DFT results

Compound & System & Functional & Remark & Result \\
\hline
bare α-MoO3(010) & etch step ClF3(g) → ClF2 (on 1 O) + F (on 1 Mo) (ClF3 breaking its Cl-F bond), 1.29 nm² cell & RPBE//r2SCAN+rVV10 & not checked against measurements; the slab may be too thin & adsorption energy before reaction (negative if bound) 0.31 eV; ΔE_rxn (separated reactants → product) 0.84 eV \\
germanium (100) surface in the 2×1 reconstruction with one bromine atom at each end of every dimer & etch step (*Ge)2(*GeBr)GeBr + HBr(g) → (*Ge)2GeBr2 + *GeHBr (HBr breaking the Ge-Ge dimer bond), simulation cell of 1.28 nm² & rev-vdW-DF2//r2SCAN+rVV10 & not checked against measurements & reactant adsorption energy (negative if bound) -0.19 eV; ΔE (separated reactants → product) 0.38 eV \\
zinc-blende ZnS(110), with one H2S for each top Zn, a third of them split into SH and H & reaction S-H* + MoO2Cl2 → S-MoO2Cl* + HCl (first ligand exchange), A = 1.22 nm² per surface cell & rev-vdW-DF2//r2SCAN+rVV10 & not checked against measurements; the reference surface relaxed to a lower form & adsorption energy before reaction (negative if bound) -0.72 eV; energy of reaction between isolated reactants and isolated products -0.20 eV; ΔE_rxn from the separated reactants to the separated products, at the most favourable site found -0.29 eV; E(adsorbed products) − E(separated reactants), before desorption -0.49 eV; energy of desorption of the gaseous product 0.30 eV \\
Si0.5Ge0.5(100) 2×1 with a single H bonded to each dimer atom & etch step H2O2(g) → H2O (near the surface, with no covalent bond to it) + O (on its neighbour Si and the site's own Ge), with the surface's Si-Ge (the named bond) parted (the first reaction of H2O2 near the Ge-Si dimer bond of (*Ge)2(*SiH)GeH), surface area of 1.22 nm² per cell & r2SCAN+rVV10 & not checked against measurements; one random arrangement of the alloy & adsorption energy before reaction (negative if bound) -0.26 eV; ΔE_rxn (separated reactants → product) -4.78 eV \\
bare W(110) & reaction ZnEt2 → ZnEt* + Et* (dissociative adsorption), 1.13 nm² cell & rev-vdW-DF2//r2SCAN+rVV10 & not checked against measurements & adsorption energy before reaction (negative if bound) -1.78 eV; reaction energy ΔE, separated reactants → product -2.61 eV; ΔE_rxn from the separated reactants to the product, at the most favourable site found -2.66 eV \\
silanol-terminated SiO2(101) in the α-cristobalite structure, αOH = 4.9 OH/nm² (single silanols only) & reaction O-AlMe2* + H → O-AlMe(CH2)* + H2 (hydrogen abstraction by a radical; following O-H* + AlMe3 → O-AlMe2* + CH4; the grafted Al is bonded to one O and one OH of the surface), A = 1.63 nm² per surface cell & RPBE//r2SCAN+rVV10 & not checked against measurements & adsorption energy before reaction (negative if bound) 0.06 eV; energy of reaction between isolated reactants and isolated products -0.25 eV; E(adsorbed products) − E(separated reactants), before desorption -0.22 eV; energy of desorption of the gaseous product -0.03 eV \\
Si(100)-(2×1), with one OH and one H on each dimer, and every OH on the same side of the row & reaction O-H* + InMe3 → O-InMe2* + CH4 (first ligand exchange), 1.18 nm² cell & HSE06-D3(BJ)//r2SCAN+rVV10 with a CCSD(T) cluster correction & not checked against measurements & reactant adsorption energy (negative if bound) -0.97 eV; E(separated products) − E(separated reactants) -1.85 eV; energy of reaction with all products still adsorbed, relative to the isolated reactants -2.03 eV; volatile by-product desorption energy 0.17 eV \\
rutile-type TiO2(110) fluorinated to 5.2 terminal F and 5.2 bridging F per square nanometer & etch step *TiF2 + HCl(g) → *TiF2-Cl + H (on 1 O) (HCl splitting its H-Cl bond), before the step, one Ti at the site has bonded neighbors O at 1.86, 1.90, 1.90, 2.02 Å and F at 1.97, 1.97 Å, simulation cell area 1.15 nm² & r2SCAN+rVV10 & not checked against measurements; sensitive to the slab's thickness; the surface is metastable, as it has a lower form & adsorption energy before reaction (negative if bound) -0.22 eV \\
otherwise clean GaN(11-20) & reaction H2O(g) + H* → OH* + H2(g) (exchange with a surface group; the molecule's H atom bonds to the surface group's H atom, and the rest of the molecule stays on the surface) at a surface Ga atom, 1.14 nm² cell & RPBE//r2SCAN+rVV10 & not checked against measurements & reactant adsorption energy (negative if bound) -1.09 eV; E(separated products) − E(separated reactants) -0.31 eV; energy of reaction with all products still adsorbed, relative to the isolated reactants -0.22 eV; volatile by-product desorption energy -0.08 eV \\
α-AlF3(01-12) with one added AlF3 unit & ligand transfer F* + TiCl4 → Cl* + TiFCl3, which hands Cl to the added Al atom (originally bonded to 5 F), 1.92 nm² cell & r2SCAN+rVV10 & not checked against measurements & adsorption energy before reaction (negative if bound) -1.65 eV; E_rxn, isolated reactants to isolated products 0.10 eV; energy of the adsorbed products relative to the separated reactants, before desorption -1.71 eV; ΔE_des of the gaseous product 1.81 eV \\
4H-SiC (11-20) surface with all dangling bonds capped by H & reaction SiH2(g) + H* → SiH3* (insertion in a surface bond) at a surface Si atom, A = 1.07 nm² per surface cell & RPBE//r2SCAN+rVV10 & not checked against measurements; a structure isn't fully relaxed & adsorption energy before reaction (negative if bound) -0.51 eV; reaction energy ΔE, separated reactants → product -2.00 eV \\
amorphous Ta2O5 with an areal OH density of 4.7 groups/nm² & reaction O-Hf(C5H5)(NMe2)2* + H2O → O-Hf(C5H5)(NMe2)(OH)* + HNMe2 (co-reactant's ligand exchange; following O-H* + HfCp(NMe2)3 → O-Hf(C5H5)(NMe2)2* + HNMe2; the grafted Hf is bonded to one O of the surface), A = 1.27 nm² per surface cell & RPBE//r2SCAN+rVV10 & not checked against measurements; one patch of a glass that a learned potential made & adsorption energy before reaction (negative if bound) -0.11 eV; ΔE_rxn from the separated reactants to the separated products, at the most favourable site found -0.86 eV \\